Computed values

Within DFT (PBEsol), Au2MnGeS4 (space group I-42m) is found to have a volume per atom of 20.9 Å^3/atom.